DFT results

| compound | case | method | remark | Arrhenius E$_{a}$ for molecular desorption at 250 °C [eV] | common logarithm of k$_{des}$ in s⁻¹ for the molecularly adsorbed species leaving intact at 150 °C | common logarithm of k$_{des}$ in s⁻¹ for the molecularly adsorbed species leaving intact at 250 °C | common logarithm of k$_{des}$ in s⁻¹ for the molecularly adsorbed species leaving intact at 350 °C | common logarithm of k$_{des}$ in s⁻¹ for the molecularly adsorbed species leaving intact at 450 °C |
|---|---|---|---|---|---|---|---|---|
| a-HfO$_{2}$ (6.7 OH/nm²) | H2O adsorbed on a full inhibitor layer of aniline (bound by aniline + OH* → C6H6N* + H2O; 4.2 per nm²), supercell area of 1.19 nm² | transition-state theory on rev-vdW-DF2//r2SCAN+rVV10 | r2SCAN+rVV10 missed its lab check on layers' densities and losses; one patch of a glass that a learned potential made | 0.77 | 7.0 | 8.8 | 10.0 | 10.8 |